PBE predicts that the Co_Si[0] defect (next to 6 Co and 3 Ti) in TiCoSi (P31m) (27-atom supercell) has a density of states within about 0.4 eV of the Fermi energy of 0.796 states/eV per atom.

LDA gives the Li_Mg defect (site 1 of 7) in BaMg14Ga (Amm2) (1/28 substitution) a density of states within about 0.4 eV of the Fermi energy of 0.458 states/eV per atom.

TPSS predicts that Sn3SiGe4 (P-43m) (remark: doubtful) has a density of states within about 0.4 eV of the Fermi energy of 0.048 states/eV per atom.

PBE gives Cu substituting for Pd in PdPb2 (I4/mcm) (1 in 8) a density of states within about 0.4 eV of the Fermi energy of 0.465 states/eV per atom.

PBE gives Ti2TaVSi4 (Pmm2) a density of states within about 0.4 eV of the Fermi energy of 0.575 states/eV per atom.

PBE gives the V_Zr[0] defect in ZrAlB4 (Pmmm) (24-atom supercell) a density of states within about 0.4 eV of the Fermi energy of 0.178 states/eV per atom.

PBE predicts that PdCo5 (P-6m2) has a density of states within about 0.4 eV of the Fermi energy of 0.995 states/eV per atom, a spin polarization near the Fermi level of -63.58 % and a largest atomic spin magnetic moment of 1.768 μB.

PBE gives the Cd_Zn defect (4-fold site) in LaZn2AlAs (P4/nmm) (dopant: Cd, 25%) a density of states within about 0.4 eV of the Fermi energy of 0.350 states/eV per atom.

r2SCAN predicts that the C_P defect in In3P2As (P-3m1) (1/8 substitution) has a density of states within about 0.4 eV of the Fermi energy of 0.445 states/eV per atom.

PBE predicts that the Ga_Zn defect in TaZnB4 (Pmmm) (1/4 substitution) has a density of states within about 0.4 eV of the Fermi energy of 0.208 states/eV per atom.

PBE gives As substituting for Si (10-fold site) in RuPdSi4 (R-3m) (1 in 16) a density of states within about 0.4 eV of the Fermi energy of 0.343 states/eV per atom.

GFN1-xTB (tight binding) predicts that P substituting for Ge (site 1 of 7) in SnGe7C4 (Cm) (1 in 21) has a density of states within about 0.4 eV of the Fermi energy of 0.176 states/eV per atom.

PBEsol gives NiPtAs4 (P21/c) a density of states within about 0.4 eV of the Fermi energy of 0.201 states/eV per atom.

r2SCAN gives Ti3VSi4 (Pmmm) a density of states within about 0.4 eV of the Fermi energy of 0.588 states/eV per atom.

r2SCAN gives AgInOSe (I212121) (remark: doubtful) a density of states within about 0.4 eV of the Fermi energy of 0.042 states/eV per atom.

PBEsol gives a neutral W vacancy in TiWCS (P-6m2) (32-atom cell) a density of states within about 0.4 eV of the Fermi energy of 0.418 states/eV per atom.